the aqueous cleavage of the Ta-O bond of TaO(OH)2-OTaO(OH)2 (a cluster model of Ta2O5) by acid hydrolysis with H3O⁺, 6 further explicit waters, etchant at 1 mol/L, hydrolysis by ωB97M-V/SMD//B3LYP-D4 (remark: this method missed its lab check; the metal has fewer neighbors than in many solids, so may react far more easily than its film; the metal may hold too few waters; ωB97M-V's barriers on metals are below measured ones; forms with a further bridge, which can be much lower, were left out) -> Δ‡G at 25 °C (greatest increase from the reactants or any preceding local minimum) 104.3 kJ/mol, per-bond log10 TST rate (rate in s⁻¹) for 1 M etchant at T = 25 °C -5.5
aqueous Ge(OH)2F-OGe(OH)3 + HF2⁻ reaction (Ge–O cleavage, GeO2 cluster model), microsolvated by 3 extra waters, 1 mol/L etchant, associative route, not the most favorable path found by ωB97M-V/C-PCM//B3LYP-D4 (remark: this method missed its lab check) -> Δ‡G at 25 °C (greatest increase from the reactants or any preceding local minimum) 46.1 kJ/mol
silicon nitride wet-etch step in which water, aided by NH3, cleaves the Si-N bond of the model cluster Si(NHSiH3)2(OH)-NHSiH3 in aqueous solution, microsolvated by 3 extra waters, 1 mol/L etchant, associative route, not the most favorable path found by LC-ωPBE-D3(BJ)/SMD//B3LYP-D4 (remark: this method missed its lab check; ωB97M-V's Si-N barriers are far below those from measured etch rates) -> Δ‡G at 25 °C (greatest increase from the reactants or any preceding local minimum) 69.9 kJ/mol
nucleophilic cleavage by F⁻ of the Si–N bond in the Si(NH2)2F-NHSiH3 cluster model of Si3N4 in aqueous media, microsolvated by 2 extra waters, 1 mol/L etchant, associative route, not the most favorable path found by ωB97M-V/C-PCM//B3LYP-D4 (remark: this method missed its lab check; ωB97M-V's Si-N barriers are far below those from measured etch rates) -> Δ‡G at 25 °C (greatest increase from the reactants or any preceding local minimum) 67.4 kJ/mol
Ge–Ge bond scission in GeH(SiH3)2-GeH3 (SiGe cluster model) by aqueous F⁻, 1 M etchant, +3 explicit H2O, direct reaction, no adduct formed by ωB97M-V/C-PCM//B3LYP-D4 (remark: this method missed its lab check; ωB97M-V's barriers for Ge and SiGe are far above those from measured etch rates) -> Δ‡G at 25 °C (greatest increase from the reactants or any preceding local minimum) 156.5 kJ/mol, per-bond log10 TST rate (rate in s⁻¹) for 1 M etchant at T = 25 °C -14.6
aqueous cleavage of the Si-N bond of SiF2-NH in the ring SiF2NH(SiH2NH)2 (a cluster model of silicon nitride) by F⁻, extra explicit waters: 3, etchant: 1 M, mechanism: associative by PBE0-D3(BJ)/SMD//B3LYP-D4 (remark: this method missed its lab check; ωB97M-V's Si-N barriers are far below those from measured etch rates) -> Δ‡G at 25 °C (greatest increase from the reactants or any preceding local minimum) 76.6 kJ/mol, per-bond log10 TST rate (rate in s⁻¹) for 1 M etchant at T = 25 °C -0.6
wet-chemical oxidation of SiGe by aqueous peracetic acid as modeled at the Ge-H bond of the Ge(SiH3)3-H cluster, 3 additional explicit water molecules, 1 M etchant, single-step oxidation by r²SCAN-D4/SMD//B3LYP-D4 (remark: this method missed its lab check; B3LYP-D4 and ωB97M-V disagree, so the saddle may be misplaced; ωB97M-V's barriers for Ge and SiGe are far above those from measured etch rates) -> Δ‡G at 25 °C (greatest increase from the reactants or any preceding local minimum) 65.3 kJ/mol, per-bond log10 TST rate (rate in s⁻¹) for 1 M etchant at T = 25 °C 1.3
SiH(OH)-Si + F⁻ reaction in water (Si–Si cleavage, (100)-like edge of the H-capped Si10 cage), extra explicit waters: 3, etchant: 1 M, mechanism: associative by ωB97M-V/SMD//B3LYP-D4 (remark: this method missed its lab check) -> Δ‡G at 25 °C (greatest increase from the reactants or any preceding local minimum) 44.6 kJ/mol, per-bond log10 TST rate (rate in s⁻¹) for 1 M etchant at T = 25 °C 5.0, log_10 of the per-bond second-order Eyring rate constant (M⁻¹ s⁻¹) at 25 °C in the dilute limit 5.0
Si-O bond-breaking step in wet etching of low-k SiCOH (modeled by the Si(CH3)3-OSiH3 cluster) by aqueous OH⁻, extra explicit waters: 3, etchant: 1 M, mechanism: associative by DLPNO-CCSD(T)/CBS//B3LYP-D4 plus ωB97M-V/SMD solvation (remark: this method missed its lab check) -> Δ‡G at 25 °C (greatest increase from the reactants or any preceding local minimum) 76.5 kJ/mol, per-bond log10 TST rate (rate in s⁻¹) for 1 M etchant at T = 25 °C -0.6
aqueous SiH2(OH)-Ge(SiH3)3 + OH⁻ reaction (Si–Ge cleavage, SiGe cluster model), 1 M etchant, +3 explicit H2O, direct reaction, no adduct formed by PBE0-D3(BJ)/SMD//B3LYP-D4 (remark: this method missed its lab check; ωB97M-V's barriers for Ge and SiGe are far above those from measured etch rates) -> Δ‡G at 25 °C (greatest increase from the reactants or any preceding local minimum) 63.8 kJ/mol, per-bond log10 TST rate (rate in s⁻¹) for 1 M etchant at T = 25 °C 1.6
HBr-induced rupture of the Zn–O bond of Zn(OH)(H2O)2–OZn(OH)(H2O)2 in aqueous medium (cluster representing an oxide of In, Ga, Zn or Sn, like IGZO or ITO), via initial addition of the incoming ligand to the metal, 1 M etchant as a preformed complex, 3 added explicit waters by ωB97M-V/C-PCM//B3LYP-D4 (remark: this method missed its lab check; the metal has fewer neighbors than in many solids, so may react far more easily than its film; the metal may hold too few waters; ωB97M-V's barriers on metals are below measured ones; forms with a further bridge, which can be much lower, were left out) -> Δ‡G at 25 °C (greatest increase from the reactants or any preceding local minimum) 29.3 kJ/mol, log10 of the Eyring rate constant per bond (s⁻¹) at 25 °C and 1 M preassociated etchant 7.7
reaction in which peracetic acid oxidizes the Si–Ge bond of the SiGe model cluster Si(GeH3)2(OH)–GeH3 in water, 3 extra explicit H2O, [etchant] = 1 M, multistep oxidation pathway by LC-ωPBE-D3(BJ)/SMD//B3LYP-D4 (remark: this method missed its lab check; ωB97M-V's barriers for Ge and SiGe are far above those from measured etch rates) -> Δ‡G at 25 °C (greatest increase from the reactants or any preceding local minimum) 106.9 kJ/mol, per-bond log10 TST rate (rate in s⁻¹) for 1 M etchant at T = 25 °C -5.9
wet-chemical oxidation by aqueous H2O2 of the Si-Si bond of Si(OH)2-Si on a Si(100)-like edge of a 10-atom Si cage cluster passivated with H, 3 extra explicit H2O, [etchant] = 1 M, multistep oxidation pathway by ωB97M-V/C-PCM//B3LYP-D4 (remark: this method missed its lab check) -> Δ‡G at 25 °C (greatest increase from the reactants or any preceding local minimum) 85.3 kJ/mol, per-bond log10 TST rate (rate in s⁻¹) for 1 M etchant at T = 25 °C -2.1
aqueous cleavage of the Si-Si bond of Si(OH)3-SiH2BH3⁻ (a cluster model of boron-doped silicon) by F⁻, extra explicit waters: 3, etchant: 1 M, mechanism: associative by ωB97M-V/C-PCM//B3LYP-D4 (remark: this method missed its lab check; continuum solvation is poor at so high a charge) -> Δ‡G at 25 °C (greatest increase from the reactants or any preceding local minimum) 107.3 kJ/mol, per-bond log10 TST rate (rate in s⁻¹) for 1 M etchant at T = 25 °C -6.0
Ge-S bond breaking by H2O in the water-solvated GeH2(OH)-SGeH3 cluster model of GeS2, alt. to lowest path found, direct mechanism with no adduct intermediate, pure H₂O, 3 additional explicit H₂O by PBE0-D3(BJ)/SMD//B3LYP-D4 (remark: this method missed its lab check) -> Δ‡G at 25 °C (greatest increase from the reactants or any preceding local minimum) 95.8 kJ/mol
GeH2(OH)-TeGeH3 + Br2 reaction in water (Ge–Te bond oxidation, cluster model of GeTe), 3 extra explicit H2O, [etchant] = 1 M, multistep oxidation pathway by PBE0-D3(BJ)/SMD//B3LYP-D4 (remark: this method missed its lab check; rough, as its top isn't a saddle) -> Δ‡G at 25 °C (greatest increase from the reactants or any preceding local minimum) 23.0 kJ/mol, per-bond log10 TST rate (rate in s⁻¹) for 1 M etchant at T = 25 °C 8.8